Within r²SCAN+rVV10, monoclinic LiTl2PaTe4 (space group P2/m) is found to have an average net Bader charge per Li atom of 0.90 e, an average net Bader charge per Tl atom of 0.47 e, an average net Bader charge per Pa atom of 1.87 e and an average net Bader charge per Te atom of -0.93 e.

Within r²SCAN, rhombohedral ordered Cd0.5Zn0.5S (space group R3m) is found to have an average net Bader charge per Cd atom of 0.92 e, an average net Bader charge per Zn atom of 0.98 e and an average net Bader charge per S atom of -0.95 e.

Within r²SCAN, Mg4SnBi (space group C2/c) is found to have an average net Bader charge per Mg atom of 1.39 e, an average net Bader charge per Sn atom of -3.15 e and an average net Bader charge per Bi atom of -2.41 e.

Within r²SCAN+rVV10, H2Te (space group P21/m) is found to have an average net Bader charge per H atom of -0.01 e and an average net Bader charge per Te atom of 0.02 e.